## Rb3NbO4 (I-42m)
r2SCAN results
bulk modulus: 32 GPa

## Na2ScRuO6 (I4/mmm)
PET-OMat-S (machine-learned potential) results
volume: 12.3 Å³ per atom

## Nb3MoRu2 (P4/mmm), uniaxial strain ε = -0.75% along [001]
MS0 results
volume: 15.9 Å³ per atom

## NaTiSe2 (C2/c)
r2SCAN results
density: 4.051 g/cm³
mean distance to the nearest neighbour: 2.592 Å
lattice constant a: 8.081 Å
lattice constant b: 8.659 Å
lattice constant c: 6.453 Å
β of the conventional cell: 123.8 °